Compound, Space group, System, Theory, Remark, ΔE_sub [eV]
NbTaK2O6, Fm-3m, "Ba substituting for K, 1/8 substitution", r²SCAN, doubtful: two programs disagree under PBEsol, -2.28